Simulation summary

| Crystal | Space group | System | Method | Remark | Result |
|---|---|---|---|---|---|
| Nb(110) + 4.3 Br/nm² (adsorbed on the bare surface) | - | cell area 0.92 nm² | RPBE//r2SCAN+rVV10 | r2SCAN+rVV10 missed its lab check on level shifts | work function 3.96 eV; change in work function from the unmodified surface -0.42 eV |
| gas-phase dissociative electron attachment e⁻ + FeCpMe(CO)2 → FeCpMe(CO)⁻ + CO | - | - | B2GP-PLYP-D3(BJ)//ωB97X-D3(BJ) | not checked against measurements; the double hybrid and the other functionals disagree; spin-contaminated | thermochemical threshold energy at 0 K 1.55 eV |
| reactant complex of the gas-phase abstraction Rh(EtCp)(cod) + H → Rh(cyclo[C(CHCH3)CHCHCHCH])(cod) + H2 | - | doublet; cod: 1,5-cyclooctadiene | ωB97X-D3(BJ) | - | C-H distance (bond that the reaction breaks) 1.10 Å; C-H Mayer bond order (bond that the reaction breaks) 0.94; H-H distance (bond that the reaction forms) 3.02 Å; H-H Mayer bond order (bond that the reaction forms) 0.00 |
| α-cristobalite SiO2(101) with 4.9 single silanols per nm² | - | band of the O-H stretch of hydrogen-bonded OH bonded to Si (one mode per cell) at the reacting site after the step O-MoOCl3* + H2O → O-MoOCl2(OH)* + HCl (earlier: MoOCl4 binds at O-H and loses Cl as HCl), 1.6 nm² cell | rev-vdW-DF2 | not checked against measurements; the product may have lower forms | infrared intensity (per cell, field normal to the surface) 270 km/mol |
| vapor-phase ligand metathesis of Sn(CH₃)₂Cl₂ with Al(CH₃)₃ giving Sn(CH₃)₃Cl and Al(CH₃)₂Cl | - | - | PBE0-D3(BJ)//ωB97X-D3(BJ) | not checked against measurements | activation enthalpy at 298 K (from separated reactants, singlet path) 1.2 kJ/mol |
| reaction Al(CH3)2Cl* → Al(CH3)Cl* + CH3* on Al-terminated θ-CuAl2(001) precovered with 3.8 (Cp) per nm² | - | A = 1.83 nm² | harmonic transition-state theory on r2SCAN+rVV10//rev-vdW-DF2 | the same calculation in rev-vdW-DF2 missed its lab check on clean surfaces' barriers; the surface itself rearranges; an adsorbed state may be short-lived; the barrier may be far too high, as the path may not begin at the reactant's lowest pose; the layer rearranges into a higher form than its reference, and a lower one may exist; the search may have missed a lower arrangement of the layer; may be too fast, as any rise to the separated fragments isn't counted | log10 of the forward rate constant in s⁻¹ (200 °C) -6.7; log10 of the forward rate constant in s⁻¹ (300 °C) -3.6; log10 of the forward rate constant in s⁻¹ (400 °C) -1.5 |
| single interstitial Co atom in a-Na₂Si₂O₅ | - | in charge state +2, mean value across supercells | DFT-r2SCAN | a learned potential made the glass | Bader charge of Co (at the transition state of migration) 1.33 e; net spin moment (at the transition state of migration) 3 μB; distance from Co to its nearest atom (at the transition state of migration) 1.95 Å; strain energy of the glass (at the transition state of migration) 4.38 eV |
| platinum | Fm3̄m | (3 1̄ 1) face, non-reconstructed, misoriented from the (100) plane | RPBE on rescaled PBEsol geometries | not checked against measurements | surface energy 1.54 J/m2 |
| ALD surface step HI* + F* → HF* + I* on Ru(0001) with 11.8 nm⁻² of preadsorbed F | - | A = 1.02 nm² | r2SCAN+rVV10//rev-vdW-DF2 | the same calculation in rev-vdW-DF2 missed its lab check on clean surfaces' barriers; an adsorbed state may be short-lived; the barrier may be far too high, as the top wasn't joined to the reactant; a lower path, on which other bonds change too, may exist; no saddle, as the path falls straight to the products | energy of the proposed path's top above the separately adsorbed products 2.27 eV |
| the gas-phase ion-pair formation e⁻ + ScCl3(py) → ScCl3⁻ + pyridine⁺ + e⁻ | - | py: pyridine | B2GP-PLYP-D3(BJ)//ωB97X-D3(BJ) | not checked against measurements | thermochemical threshold energy at 0 K 9.19 eV |
| atomic F adsorbed on Ru/Si-terminated CsCl-type RuSi(110) precovered with 4.1 F per nm² | - | A = 0.97 nm² | r2SCAN+rVV10//rev-vdW-DF2 | the same calculation in rev-vdW-DF2 missed its lab check on clean surfaces | adsorption energy (negative if bound) -4.35 eV; change in adsorption energy from the clean surface (positive if weaker) 0.16 eV |
| amorphous Al₂O₃ surface with F at an areal density of 7.2 atoms/nm² | - | C atom (bonded to 2 H, C and Ga, and to Al of the surface) of intact adsorbed GaEt3, 0.90 nm⁻² coverage | r2SCAN ΔSCF on r2SCAN+rVV10 geometries | not checked against measurements; one small patch, and a learned potential made the glass; the surface is metastable, as it has a lower form; a bond of the surface opens | core-level C 1s binding-energy shift (relative to C bonded to 2 H, C and Ga in gaseous GaEt3) 1.14 eV; initial-state part of the C 1s shift (relative to C bonded to 2 H, C and Ga in gaseous GaEt3) 1.99 eV; final-state (screening) part of the C 1s shift (relative to C bonded to 2 H, C and Ga in gaseous GaEt3) -0.85 eV |
| Hf₀.₅Zr₀.₅O₂ (polar orthorhombic, No. 29) doped with Al on 6.25% of cation sites and H on 3.12% of anion sites | - | zero stress, one Hf₁₅Zr₁₅Al₂O₆₂H₂ SQS supercell, coherent switching, oxygen moving across the cation planes, Pbcm pathway | DFT (LDA) | the same calculation in r2SCAN+rVV10 missed its lab check; real films switch at far lower fields | intrinsic coercive field from the path's steepest slope (forward) 16.3 MV/cm; intrinsic coercive field from the path's steepest slope (backward) 15.8 MV/cm |
| wurtzite aluminum nitride | - | magnesium-vacancy pair (Mg_{Al}–v_{Al}), overall spin moment 1 μB when the defect charge is +1, 2 μB when it is 0, metastable arrangement when it is 0 | DFT-HSE06 | one charge is never the lowest (negative U); the same atoms are lower as another defect; the spin is unsure; may be a broken-symmetry spin state | transition level above valence band (+1/0) 0.35 eV; transition level below conduction band (+1/0) 5.25 eV |
| HCOOH* dissociating to HCO* + OH* on Mo(110) carrying 2.3 preadsorbed (EtCp) per square nanometre | - | A = 1.75 nm² | RPBE//rev-vdW-DF2 | - | activation barrier from the adsorbed reactant 1.00 eV; reverse activation barrier from the separately adsorbed products 1.77 eV |
| amorphous MgSiO3 | - | reaction Mg-O + NH3 → Mg-NH2 + H-O of one molecule with one Mg-O bond, at one 1.91 Å bond picked for a low transition state, with the attacked Mg bonded to 5 O, and the leaving O to 1 Si and 2 Mg at angles of 88° and 170° to the bond | PBE0-D3(BJ) on r2SCAN+rVV10 geometries | barely checked against measurements; a learned potential made the glass; other bonds change too; probably about 0.2 eV too low, to judge by coupled cluster on molecules; the search is unsure in glasses with a metal; the attacked bond doesn't fully break | transition-state energy (relative to the free gas and the empty glass) -0.02 eV |
| wurtzite-type GaN with calcium substituted on 25% and niobium on 12.5% of the cation sites | - | zero pressure, one Ga₃₀Ca₁₂Nb₆N₄₈ SQS, single-domain state | r2SCAN+rVV10 | - | clamped-ion elastic constant C33 328 GPa |
| gaseous LaCl2(OEt) | - | name: dichloro(ethoxo)lanthanum | binary-encounter-Bethe (BEB) theory on G0W0 levels//ωB97X-D3(BJ) | not checked against measurements | total electron-impact ionization cross section at 100 eV 19.6 Å²; total electron-impact ionization cross section at 200 eV 15.4 Å²; total electron-impact ionization cross section at 500 eV 8.89 Å²; total electron-impact ionization cross section at 1000 eV 5.36 Å² |
| B4 zinc oxide | - | silver-indium pair (Ag_{Zn}–In_{Zn}), defect charge of 0 | DFT-r2SCAN | such values missed their lab check | initial-state O 1s binding-energy shift from the perfect crystal (one atom 1.4 Å from the defect's centre) -0.07 eV; initial-state O 1s binding-energy shift from the perfect crystal (one atom 2.3 Å from the defect's centre) 0.55 eV; initial-state O 1s binding-energy shift from the perfect crystal (mean over 2 atoms 2.7 Å from the defect's centre) -0.53 eV; initial-state O 1s binding-energy shift from the perfect crystal (mean over 2 atoms 3.3 Å from the defect's centre) 0.47 eV; initial-state O 1s binding-energy shift from the perfect crystal (one atom 3.8 Å from the defect's centre) -0.52 eV; initial-state O 1s binding-energy shift from the perfect crystal (one atom 4.6 Å from the defect's centre) 0.26 eV |
| Ge-doped AlSb (F-43m, 6.25% of Sb sites substituted, 1.1×10²¹ cm⁻³) | - | neutral dopants in a periodic supercell, lattice constants fixed at the undoped r2SCAN+rVV10 values, without SOC | LAK on r2SCAN geometries | the same calculation in HSE06 missed its lab check | theoretical change in the band gap (undoped host with as many holes in jellium) 0.028 eV; optical effective mass (undoped host with as many holes in jellium) 0.449 m_e; unscreened plasma energy (undoped host with as many holes in jellium) 1.81 eV |
| clean (110)-oriented In₀.₅Ga₀.₅As surface | - | C atom (bonded to O and 2 C, and to As of the surface) of intact adsorbed hexafluoroacetylacetone (enol), 0.69 nm⁻² coverage | r2SCAN ΔSCF on r2SCAN+rVV10 geometries | its lab check passed, but had no case like this; the alloy is an ordered stand-in | core-level C 1s binding energy (from the vacuum level of the adsorbate-free surface, calibrated to one measured line) 291.56 eV |
| Si(100) 2×1 with both atoms of every dimer bearing one F | - | etch step F(g) → F (on its neighbour Si), with the surface's Si-Si parted (the first reaction of F• near the Ge-Si back bond of (*Si)2(*SiF)GeF; Ge in place of the reacting Si atom), cell area 1.18 nm² | r2SCAN+rVV10 | - | zero-point correction to the reaction energy (from the separated reactants to the product) 0.05 eV |
| zircon-type ZrSiO₄ | - | silicon-site ruthenium (Ru_{Si}) | G0W0 from r2SCAN + r2SCAN relaxation energies | less sure for a partly filled d or f shell; the host's gap may be too narrow; not converged with the cell's size; not checked against measurements | transition level above valence band (+1/0) 3.00 eV; transition level above valence band (0/-1) 4.01 eV |
| Nb₄N₃ | I4/mmm | nitrogen-site palladium (Pd_{N}), lowest-energy inequivalent site | optB86b-vdW on r2SCAN geometries | not checked against measurements | solution energy (against bulk Pd and N2) 6.77 eV |
| the gas-phase ligand exchange Ta(CH3)3I2 + Al(CH3)3 → Ta(CH3)4I + Al(CH3)2I | - | - | transition-state theory with Eckart tunneling on r2SCAN-D4//ωB97X-D3(BJ) | not checked against measurements; a lower saddle may exist; overstated, as the saddle lies below the reactants | log10 of the rate constant in cm³ molecule⁻¹ s⁻¹ (100 °C, high-pressure limit) -15.1; log10 of the rate constant in cm³ molecule⁻¹ s⁻¹ (200 °C, high-pressure limit) -15.1; log10 of the rate constant in cm³ molecule⁻¹ s⁻¹ (300 °C, high-pressure limit) -15.1; log10 of the rate constant in cm³ molecule⁻¹ s⁻¹ (400 °C, high-pressure limit) -15.0 |
| 4H-silicon carbide | - | magnesium-oxygen pair (Mg_{Si}–Oᵢ), 4H polytype, charge +1, spin 1/2, on the quasi-cubic site of Si, about C1 symmetry, nucleus: Si with 4 C at 1.86 to 1.90 Å, 1.87 Å from the atom with the most spin | PBEsol on HSE06 geometries | - | net spin on the atom (in its Voronoi cell) 0.008 electrons |
| a shorted capacitor of polar (Pca21) Hf0.5Zr0.5O2 (001) between Cr(110) electrodes | - | 8 cation planes thick, ordered alloy, bcc Cr strained to fit the film, abrupt single-domain model, polarization counted from cubic fluorite | RPBE on r2SCAN+rVV10 geometries | the same calculation in HSE06 missed its lab check; the electrode is strained by up to 5.4% | electron barrier (interface that the polarization points away from) 1.46 eV; electron barrier (interface that the polarization points toward) 1.76 eV; hole barrier (interface that the polarization points away from) 2.70 eV; hole barrier (interface that the polarization points toward) 2.41 eV |
| monoclinic hafnium oxide | P2₁/c | hafnium-site manganese (Mn_{Hf}), 1 × 10^20 defects per cm^3, each with charge -2 and 5 unpaired electrons, no phonon scattering by free carriers | r2SCAN + T-matrix and Boltzmann transport | this method missed its lab check on dopants that give free carriers; leaves out scattering by the defect's spin or reorientation; the host's anharmonic force constants fit less well than usual | mean phonon-defect scattering rate from the mass change alone (1.5 THz) 0.51 ns⁻¹; mean phonon-defect scattering rate from the mass change alone (2 THz) 1.6 ns⁻¹; mean phonon-defect scattering rate from the mass change alone (3 THz) 10 ns⁻¹; mean phonon-defect scattering rate from the mass change alone (4 THz) 34 ns⁻¹; mean phonon-defect scattering rate from the mass change alone (6 THz) 48 ns⁻¹; mean phonon-defect scattering rate from the mass change alone (8 THz) 31 ns⁻¹ |
| wurtzite gallium nitride | P6₃mc | silicon-vacancy pair (Si_{Ga}–v_{Ga}), charge 0, C1 symmetry, local vibrational mode: the 5th highest of 7, in a phonon gap | DFT-r2SCAN | its lab check passed, but had no case like this; the ground state's spin is unsure | isotope shift of the harmonic wavenumber (³⁰Si in place of ²⁸Si at the defect's Si) -3.4 cm-1; isotope shift of the harmonic wavenumber (¹⁵N in place of ¹⁴N at an N 1.70 Å from the defect's Si) -5.5 cm-1 |
| diamond-cubic Ge | Fd-3m | B on Ge's site next to interstitial O, at the measured lattice, charge -1, C1 but nearly Cs symmetry, local vibrational mode: the 5th highest of 5 | DFT-r2SCAN | - | share of the mode's kinetic energy (on a Ge 1.78 Å from the defect's O) 0.20; share of the mode's kinetic energy (on the defect's O) 0.14; share of the mode's kinetic energy (on a nearby Ge) 0.14; share of the mode's kinetic energy (on a Ge 2.18 Å from the defect's B, the higher in share of 2 such) 0.07; share of the mode's kinetic energy (on a Ge 2.18 Å from the defect's B, the lower in share of 2 such) 0.07 |
| a Si dangling bond (backed by three O) near the interface of SiO2 on Si0.75Ge0.25(110) strained to Si | - | 4.3 Å into the amorphous SiO2 from interface 2, total charge 0, reaction: Si-F + H2O → Si-OH + HF | HISS | one path at one site in one model; not checked against measurements | forward barrier 1.39 eV; reverse barrier 0.84 eV; reaction energy (final less initial state) 0.55 eV |
| monolayer of AlInS₃ adopting the α-In₂Se₃ structure, layer sequence S–In–S–Al–S from top to bottom | - | relative to polar (tetrahedral site at bottom), AbCaB stacking with both metal sites octahedral and the middle anion centred, own lattice | DFT (LDA) | not checked against measurements | energy relative to the polar form 56.41 meV per 5-atom cell |